At the r2SCAN+rVV10 level, ordered W$_{0.5}$Mo$_{0.5}$TeS (Pmc2$_{1}$) shows a bulk modulus of 52 GPa.